DFT results

Task: estimate the DFT (r2SCAN) result for AgS (I4$_1$/acd, tetragonal).
Answer: calculated band gap 0.00 eV

Q: What does DFT (r2SCAN) give for CdTlAg$_4$La$_2$ (P4/mmm, tetragonal) (+3.6% [001]/[110] shear strain)?
A: The calculated band gap is 0.00 eV.

Task: estimate the HSE06@PBE result for Mo$_2$W$_2$S$_5$Se$_3$ (Pm, monoclinic) (uniaxial strain ε = -2.4% along [100]).
Answer: calculated band gap 1.27 eV

Q: What does HSE06@PBE give for NbPb$_2$LaO$_6$ (Amm2, orthorhombic) (biaxial ε$_∥$ = +0.75%, (001) plane)?
A: The calculated band gap is 3.97 eV.

Q: What does HSE06@PBE give for BiAgO$_2$ (Pmc2$_1$, orthorhombic) (biaxially strained by +2% in the (001) plane, cell otherwise fixed) (remark: doubtful: the k-points may have missed a band edge, or a crossing of bands)?
A: The calculated band gap is 1.78 eV.

Task: estimate the B3LYP result for In$_4$Te$_2$SeS (P3m1, trigonal) (remark: doubtful: the step to a band edge, which was taken from another method's bands, may not hold here).
Answer: calculated band gap 0.96 eV

Q: What does DFT-PBEsol give for Hf$_4$CN$_3$ (Cmmm, orthorhombic) (uniaxial strain ε = -1.5% along [100])?
A: The calculated band gap is 0.00 eV.

Q: What does DFT (LDA) give for 4H-Ge (P6$_3$/mmc, hexagonal) (remark: doubtful: the gap is so narrow that the bands may be crossed or inverted)?
A: The calculated band gap is 0.10 eV.

Q: What does DFT (r2SCAN) give for TiLaO$_2$Te (P4/mmm, tetragonal)?
A: The calculated band gap is 0.00 eV.

Q: What does mBJ give for ZrHfSr$_3$O$_7$ (I4mm, tetragonal) (same cell size and shape as Sr$_3$HfTiO$_7$)?
A: The calculated band gap is 4.49 eV.

Task: estimate the DFT-PBEsol result for L12 AlPt$_3$.
Answer: calculated band gap 0.00 eV

Task: estimate the DFT (LDA) result for Hf$_2$Ta$_3$N$_5$ (Amm2, orthorhombic).
Answer: calculated band gap 0.00 eV

Q: What does DFT (r2SCAN) give for Hf$_2$SrPbO$_6$ (Pmm2, orthorhombic)?
A: The calculated band gap is 3.87 eV.

Q: What does DFT (r2SCAN) give for Mo$_2$W$_2$SSe$_7$ (P3m1, trigonal) (biaxial ε$_∥$ = -2.4%, (0001) plane)?
A: The calculated band gap is 0.76 eV.

Q: What does DFT-PBE give for K2CO3 (P63/mmc) (+3% uniaxial strain along [0001], other dimensions held)?
A: The calculated band gap is 3.15 eV.

In the lab, unstrained Ba2Ti2Fe2As4O (I4/mmm) shows a band gap of 0 eV (a metal, no gap).
Task: estimate the rev-vdW-DF2 result for Ba2Ti2Fe2As4O (I4/mmm) (+3.6% biaxial strain in the (001) plane) (remark: doubtful).
Answer: calculated band gap 0.00 eV